Calculated properties

Within DFT-r2SCAN, As dopant on the Ge lattice site at the Shockley partial with 90° between its line and Burgers vector in Ge (Fd-3m) (Burgers vector 1/6⟨112⟩, line along ⟨110⟩, glide plane (111), core structure: glide set, with the double-period reconstruction, one defect per 16.1 Å of line) is found to have a distance between arsenic and its closest atom in the bulk, charge +1 of 2.5 Å and a net charge on the arsenic atom from Löwdin population analysis, for the bulk defect with total charge +1 of 0.08 e.